Computed values

r2SCAN meta-GGA predicts that Co substituting for Ni in MoNiCu2 in P4mm (1 in 8) has a substitution energy E_sub of 0.3 eV. r2SCAN-L gives BaPt2AsSb in P21/m (remark: doubtful) an electronic density of states near the Fermi level (within about 0.2 eV) of 0.480 states/eV per atom. PET-MAD-S 1.6 (machine-learned potential) gives Ti2TaMo6 in C2/m (remark: without LO-TO splitting) a top zone-centre optical mode of 241 cm^-1. r2SCAN+D3(BJ)-ATM gives a neutral O vacancy (site 2 of 2) in magnesium yttrium bismuth oxide (Mg2YBiO6) in R3 (pure-element reservoirs, 40-atom supercell) an energy of formation of 3.5 eV. r2SCAN meta-GGA predicts that stannite Cu2HgSnSe4 in I-42m has an E_form of -0.3 eV atom⁻¹. optB88-vdW gives Hf2GeSb in P6_3/mmc an electronic density of states near the Fermi level (within about 0.4 eV) of 0.465 states/eV per atom. HSE06 hybrid DFT predicts that MgCdAgInS4 in Cm has an E_form of -0.8 eV atom⁻¹. HSE06 hybrid DFT gives the (010) surface plane of Ta-W compound Ta11W in Cmmm (6.9 Å thin film) a calculated band-gap energy of 0.0 eV. r2SCAN meta-GGA gives Nb3V3GeSi2 in P-62m an electronic density of states near the Fermi level (within about 0.4 eV) of 0.384 states/eV per atom, a spin polarization around the Fermi energy of -10.63 % and a largest single-site spin moment (m_max) of 1.429 μ_B. DFT (PBEsol) gives a (0001) film of Al (aluminum) (about 14 Å thick, with silver in place of the outermost aluminum) a WF of 4.7 eV. r2SCAN meta-GGA gives the Ca-Pd-In compound CaPd2In7 in I4/mmm a unit cell dimension a of 4.635 angstrom, a lattice constant c of 21.58 angstrom, a D_calc of 7.570 g cm⁻³, a mean nearest-neighbour distance of 2.865 angstrom and a minimum atomic pair distance r_min of 2.742 angstrom. r2SCAN meta-GGA gives the Sr-Au-Sn compound SrAu2Sn2 in P4/nmm a unit cell dimension a of 4.691 angstrom, a lattice constant c of 11.44 angstrom, a D_calc of 9.482 g cm⁻³, a mean nearest-neighbour distance of 2.900 angstrom and a minimum atomic pair distance r_min of 2.679 angstrom. HSE06 hybrid DFT gives Sn substituting for Al in Sr3Al2Si2 in C2/m (1 in 10) a substitution energy E_sub of -0.1 eV. r2SCAN meta-GGA gives the Ta-Pd compound Ta3Pd2 in I4/mmm a unit cell dimension a of 3.285 angstrom and a lattice constant c of 15.47 angstrom. HSE06 hybrid DFT predicts that a neutral H interstitial in SrBeAsH in P3m1 (36-atom cell) (remark: doubtful: the moment doesn't fit the electron count, so bands are partly filled on this k-mesh) has a calculated largest gap near EF of 1.494 eV, a calculated HOMO-LUMO gap of 0.000 eV, a cell spin magnetic moment of 0.756 μ_B and a largest single-site spin moment (m_max) of 0.103 μ_B. vdW-DF-cx predicts that Ga substituting for Al (site 1 of 2) in In4Al2P5As in Pmm2 (1 in 4) has a calculated HOMO-LUMO gap of 0.867 eV. DFT-LDA predicts that a neutral Pd vacancy in Ba2Pd6BAs in C2/m (periodic cell with 30 atoms) has an electronic density of states near the Fermi level (within about 0.4 eV) of 0.493 states/eV per atom. mBEEF gives a neutral Pd vacancy (next to 2 Al and 10 Pd) in Pd-Al compound Pd7Al in Fm-3m (periodic cell with 32 atoms) an electronic density of states near the Fermi level (within about 0.4 eV) of 1.054 states/eV per atom. r2SCAN meta-GGA predicts that Mo substituting for In (site 1 of 2) in InSb-IV in Cmcm (1 in 12) has an electronic density of states near the Fermi level (within about 0.4 eV) of 0.349 states/eV per atom, a spin polarization around the Fermi energy of 3.57 %, a cell spin magnetic moment of 2.674 μ_B and a largest single-site spin moment (m_max) of 2.371 μ_B. rMS-RPBEl predicts that a substitutional Y impurity at the Sr site (16-fold site) in Sr-Ag compound Sr3Ag11 in C2/m (1 out of 6) has an electronic density of states near the Fermi level (within about 0.4 eV) of 0.365 states/eV per atom. vdW-DF-C09 gives cesium vanadium fluoride (Cs2VF4) in I4/mmm (remark: not the ground state) a net magnetization of 0.4 μB/atom. r2SCAN meta-GGA gives Al substituting for Mn in Mg3MnO4 in Cmmm (1 in 8) a unit cell dimension a of 6.052 angstrom, a b-axis lattice constant of 8.530 angstrom, a lattice constant c of 3.008 angstrom, a doped-site bond distance d_avg, averaged over the 6 nearest neighbours of 1.977 angstrom and a volumetric strain based on volume per atom of -0.035 %. r2SCAN+rVV10 predicts that a substitutional Pt impurity at the In site in h-yttrium indium oxide (1 out of 6) (remark: doubtful: it includes the strain energy of another functional's geometry) has a substitution energy E_sub of 4.6 eV. DFT-LDA gives a (100) film of SnTe5 (about 11 Å thick, with S for the outermost Te) an electronic density of states near the Fermi level (within about 0.2 eV) of 0.526 states/eV per atom. r2SCAN+rVV10 predicts that the (110) surface plane of La5PSe4 in I4/mmm (9.0 Å thin film) has an electronic density of states near the Fermi level (within about 0.2 eV) of 0.429 states/eV per atom. r2SCAN+rVV10 predicts that a sheet of tantalum manganese sulfide (TaMn2S6) in C2/m (1L) has a WF of 5.3 eV. HSE06 hybrid DFT predicts that the (110) surface plane of Ti-Pd-Ni-Al compound TiPdNiAl in F-43m (10.6 Å thin film) (remark: doubtful: it includes the strain energy of another functional's geometry) has a surface formation energy of 1.7 J m⁻². r2SCAN+SOC predicts that the Hf-Zr-In compound HfZr5In4 in P4/mmm (remark: doubtful: it includes the strain energy of another functional's geometry) has an E_form of -0.4 eV atom⁻¹. PET-OMat-S (machine-learned potential) predicts that RbSc5Te4Se4 in Cm has a Voigt–Reuss–Hill shear modulus of 17.83 GPa, an aggregate Young's modulus Y (VRH) of 45.35 GPa, a frequency of the highest optical mode at Γ in the computed cell of 273.8 cm^-1, a ΔE_mix vs. C2/m RbSc5Te8 and C2/m RbSc5Se8 of 11.10 meV per atom, a ν_VRH of 0.272 and a polycrystalline longitudinal elastic wave velocity vl of 3.521 km/s. DFT-LDA gives the (10-10) surface plane of Co-In compound CoIn8 in P-62m (13.5 Å thin film) a calculated band-gap energy of 0.0 eV. r2SCAN50 gives Cu2CdSnTe4 in I-42m a calculated HOMO-LUMO gap of 2.803 eV. r2SCAN+rVV10 predicts that the (110) surface of NiCu3 in P4/mmm (7.1 Å film) has a WF of 4.8 eV.